Simulation summary

| compound | system | functional | remark | log10 of the rate constant of the reaction from the adsorbed state in s⁻¹ (250 °C) |
|---|---|---|---|---|
| hydroxylated (-111) surface of monoclinic HfO2 with terminal and bridging OH coverages of 2.3 and 2.3 nm⁻², respectively | reaction [C6H6N]* + Ru(EtCp)2 → EtCp* + [C6H6N]Ru(EtCp) (Ru(EtCp)2 = bis(ethylcyclopentadienyl)ruthenium) at a full inhibitor layer of aniline (bound by aniline + OH* → C6H6N* + H2O; 4.6 per nm²), less one molecule per cell,, 1.31 nm² supercell, gas pressure 10 Pa | transition-state theory on rev-vdW-DF2//r²SCAN+rVV10 | not checked against measurements; from a constrained structure, not a true saddle; with estimated vibrations | -49.6 |